| compound | symmetry | method | result |
|---|---|---|---|
| RbCeCuSe3 | Cmcm | r²SCAN+rVV10 | electron density-of-states effective mass 22 mₑ; effective density of states in the conduction band at room temperature 2.5e+21 cm^-3; energy offset of the second conduction band from the first 0.00 eV; mh* 1.8 mₑ; mdh* 4.2 mₑ; valence-band effective DOS at room temperature 2.2e+20 cm^-3 |
| KGd2AgS4 | Cmcm | DFT (r2SCAN) | electron density-of-states effective mass 2.1 mₑ; effective density of states in the conduction band at room temperature 7.7e+19 cm^-3; energy of the next same-spin conduction band above the lowest conduction band 0.00 eV; mh* 0.93 mₑ; mdh* 1.4 mₑ; valence-band effective DOS at room temperature 4.3e+19 cm^-3 |
| C8H10K2O10 | P21/c | r²SCAN+rVV10 | electron density-of-states effective mass 13 mₑ; effective density of states in the conduction band at room temperature 1.2e+21 cm^-3; energy offset of the second conduction band from the first 0.00 eV; mh* 17 mₑ; mdh* 15 mₑ; valence-band effective DOS at room temperature 1.5e+21 cm^-3 |
| EuBr2·H2O | Pnma | DFT (r2SCAN) | electron density-of-states effective mass 0.27 mₑ; effective density of states in the conduction band at room temperature 3.4e+18 cm^-3; energy of the next same-spin conduction band above the lowest conduction band 0.00 eV; energy separation to the opposite-spin conduction band minimum 0.31 eV; valence-band separation Ev1 − Ev2 within the VBM spin channel 0.00 eV |
| ordered K0.75Na0.25H | Cmmm | DFT (r2SCAN) | electron density-of-states effective mass 0.66 mₑ; effective density of states in the conduction band at room temperature 1.3e+19 cm^-3; energy offset of the second conduction band from the first 0.61 eV; mh* 3.1 mₑ; mdh* 5.0 mₑ; valence-band effective DOS at room temperature 2.8e+20 cm^-3 |
| K4InBr4Cl | I4/m | r²SCAN+rVV10 | electron density-of-states effective mass 5.4 mₑ; effective density of states in the conduction band at room temperature 3.1e+20 cm^-3; energy offset of the second conduction band from the first 0.47 eV; mh* 1.3 mₑ; mdh* 3.7 mₑ; valence-band effective DOS at room temperature 1.8e+20 cm^-3 |
| molybdic oxide | R3c | DFT (r2SCAN) | electron density-of-states effective mass 7.3 mₑ; effective density of states in the conduction band at room temperature 4.9e+20 cm^-3; energy offset of the second conduction band from the first 0.07 eV; mh* 3.2 mₑ; mdh* 7.8 mₑ; valence-band effective DOS at room temperature 5.5e+20 cm^-3 |
| Tl2MgF4 | I4/mmm | DFT (r2SCAN) | electron density-of-states effective mass 1.2 mₑ; effective density of states in the conduction band at room temperature 3.4e+19 cm^-3; energy offset of the second conduction band from the first 0.49 eV; mh* 1.3 mₑ; mdh* 4.9 mₑ; valence-band effective DOS at room temperature 2.8e+20 cm^-3 |
| K3AgMn2Br8 | P-3m1 | r²SCAN+U+rVV10 | electron density-of-states effective mass 0.46 mₑ; effective density of states in the conduction band at room temperature 7.8e+18 cm^-3; energy of the next same-spin conduction band above the lowest conduction band 0.64 eV; mh* 1.9 mₑ; mdh* 3.5 mₑ; valence-band effective DOS at room temperature 1.7e+20 cm^-3 |
| Ru(CO)3(BF4)2·3H2O | R-3 | r²SCAN+rVV10 | electron density-of-states effective mass 9.8 mₑ; effective density of states in the conduction band at room temperature 7.7e+20 cm^-3; energy offset of the second conduction band from the first 0.00 eV; mh* 37 mₑ; mdh* 22 mₑ; valence-band effective DOS at room temperature 2.7e+21 cm^-3 |
| Na2Hg(CO3)2 | R-3 | DFT (r2SCAN) | electron density-of-states effective mass 0.73 mₑ; effective density of states in the conduction band at room temperature 1.6e+19 cm^-3; energy offset of the second conduction band from the first 2.94 eV; mh* 4.1 mₑ; mdh* 9.9 mₑ; valence-band effective DOS at room temperature 7.9e+20 cm^-3 |
| Fr2NaYCl6 | Fm-3m | r²SCAN+rVV10 | electron density-of-states effective mass 4.5 mₑ; effective density of states in the conduction band at room temperature 2.4e+20 cm^-3; energy offset of the second conduction band from the first 0.00 eV; mh* 2.5 mₑ; mdh* 9.5 mₑ; valence-band effective DOS at room temperature 7.4e+20 cm^-3 |
| CsAcGeS4 | P21/m | r²SCAN+rVV10 | electron density-of-states effective mass 0.89 mₑ; effective density of states in the conduction band at room temperature 2.1e+19 cm^-3; energy offset of the second conduction band from the first 0.34 eV; mh* 0.79 mₑ; mdh* 2.3 mₑ; valence-band effective DOS at room temperature 8.9e+19 cm^-3 |
| Cs2Cd3SiAs4 | C222 | r²SCAN+rVV10 | electron density-of-states effective mass 0.22 mₑ; effective density of states in the conduction band at room temperature 2.5e+18 cm^-3; energy offset of the second conduction band from the first 1.06 eV; mh* 0.48 mₑ; mdh* 1.4 mₑ; valence-band effective DOS at room temperature 4.3e+19 cm^-3 |
| Zn2(PO4)F | C2/c | DFT (r2SCAN) | electron density-of-states effective mass 0.42 mₑ; effective density of states in the conduction band at room temperature 6.8e+18 cm^-3; energy offset of the second conduction band from the first 2.21 eV; mh* 2.6 mₑ; mdh* 3.9 mₑ; valence-band effective DOS at room temperature 1.9e+20 cm^-3 |
| C9H11Cl2NO2 | C2/m | r²SCAN+rVV10 | electron density-of-states effective mass 9.9 mₑ; effective density of states in the conduction band at room temperature 7.8e+20 cm^-3; energy offset of the second conduction band from the first 0.00 eV; mh* 19 mₑ; mdh* 15 mₑ; valence-band effective DOS at room temperature 1.4e+21 cm^-3 |